Calculated properties

* Cu2TaSe4 (P-42m): r2SCAN+rVV10 local magnetic moment on Cu 0.10 Bohr magnetons, local magnetic moment on Se 0.07 Bohr magnetons
* MnPd6In3 (P21/m): DFT-r2SCAN zz component of the Mn electric-field-gradient tensor in its principal axis system -1.05 ×10²¹ V/m², Mn-site field-gradient asymmetry parameter 0.95, magnitude of C_Q(Mn) 8.41 MHz, maximum manganese nuclear quadrupole resonance (NQR) frequency 2.24 MHz
* Li8P2Se (Immm): DFT-r2SCAN formation energy -0.93 eV atom⁻¹
* KPb2CeBr8 (P2/m): r2SCAN+U shifted to the HSE06 gap long-wavelength index of refraction 1.83, ion-clamped dielectric constant 3.35, refractive index at 589 nm 1.87, long-wavelength birefringence 0.048, Δn(589 nm) 0.052, Abbe no. 29
* ZrCo2Si2 (I4/mmm): DFT-r2SCAN C11 345 GPa, C12 129 GPa, C13 124 GPa, C33 354 GPa, C44 129 GPa, C66 148 GPa
* Ca2MgSn5 (Pbam): DFT-r2SCAN ε″ (interband, 3 eV) 7.0, ε″ (interband, 5 eV) 5.3
* Ba2PaAs3 (C2/m): r2SCAN+rVV10 minimum Pa–As interatomic distance 2.89 Å, minimum Ba–As interatomic distance 3.16 Å
* NbNi4Rh (F-43m): DFT-r2SCAN formation energy -0.26 eV atom⁻¹
* Ti2NbN (R-3m): DFT-r2SCAN color coordinate L* 77, colour parameter a* 0.00, b* value 1, chroma (C*_ab) 1
* RbAgSrCl4 (P21/m): r2SCAN+rVV10 zz component of the Rb electric-field-gradient tensor in its principal axis system -3.26 ×10²¹ V/m², Rb-site field-gradient asymmetry parameter 0.42, magnitude of C_Q(Rb) 10.5 MHz, maximum rubidium nuclear quadrupole resonance (NQR) frequency 5.42 MHz, zz component of the Ag electric-field-gradient tensor in its principal axis system -5.40 ×10²¹ V/m², Ag-site field-gradient asymmetry parameter 0.36
* Mg2WN3 (C2/c): DFT-r2SCAN DOS at E_F with SOC 0.07 per eV per atom, cohesive energy E_c including the spin-orbit interaction 5.16 eV atom⁻¹
* TiCu6Al6 (Immm): DFT-r2SCAN C44 73.2 GPa, C55 87.1 GPa, C66 75.1 GPa
* Li3MnTeO6 (C2): r2SCAN+U Mn spin moment magnitude (with SOC) 3.33 Bohr magnetons
* FeRuRh2 (I4/mmm): DFT-r2SCAN minimum Fe–Ru interatomic distance 2.65 Å, d_NN(Rh–Rh) 2.65 Å
* Cu2Sb-type MnAlGe (P4/nmm): DFT-r2SCAN D(E_F) 0.31 per eV per atom
* Y2FeAlO6 (P21/c): r2SCAN+U n(O 2p) per atom summed over filled states 5.1, band center ε_2p − E_VBM of occupied O states -2.38 eV